Simulation summary

Q: What does r2SCAN+rVV10 give for trigonal AlCuP2Se6 [P312, no. 149]?
A: The ρ_calc is 4.64 g/cm^3, the formation energy ΔEcp relative to the most competing phases is 9 meV/atom and the atomization energy per atom is 3.47 eV/atom.

Task: estimate the PBEsol result for Hf4GaN2 [Cmcm].
Answer: E_form -1.29 eV/atom

Q: What does r2SCAN give for TlLuS2 [R-3m]?
A: The ρ_calc is 7.35 g/cm^3, the formation energy ΔEcp relative to the most competing phases is -36 meV/atom and the atomization energy per atom is 4.76 eV/atom.

Task: estimate the r2SCAN result for cubic AlMoFe2 [Fm-3m, no. 225].
Answer: average vacancy-set energy 1.61 eV

Q: What does r2SCAN give for tetragonal Ga4CuNi [I4/mcm, no. 140]?
A: The net magnetization is 0.00 μB per atom.

Q: What does r2SCAN+rVV10 give for Cs2Mg3SnP4 [Ibam]?
A: The V/N is 27.7 A^3/atom.

Task: estimate the G₀W₀@r2SCAN (with r2SCAN's spin-orbit coupling added) result for tetragonal InS [I4/mmm, no. 139].
Answer: theoretical direct QP gap (G₀W₀+SOC) 1.66 eV and theoretical G0W0+SOC direct–fundamental gap difference 0.95 eV

Task: estimate the r2SCAN result for hexagonal Mo2Tl3LiO8(10-10) [P63mc, no. 186].
Answer: ionization energy 6.14 eV

Q: What does the study of a defect (r2SCAN+rVV10, against HSE06's band edges) give for interstitial Pd in orthorhombic InSiAs [Imm2, no. 44]?
A: The ΔHf of the defect at EF = E_VBM + Eg/2 in its most favorable growth limit is 1.48 eV and the formation energy of the interstitial with the Fermi level at midgap, referenced to the pure element is 0.44 eV.

Q: What does r2SCAN give for hexagonal SnPdPr(10-11) [P-62m, no. 189]?
A: The specific surface energy is 1.16 J/m^2.

Q: What does r2SCAN give for orthorhombic Ni2MgBa [Pmma, no. 51]?
A: The V/N is 22.0 A^3/atom.

Q: What does r2SCAN give for monoclinic Cd15AgO8Te8 [C2, no. 5]?
A: The E_form is -0.73 eV/atom.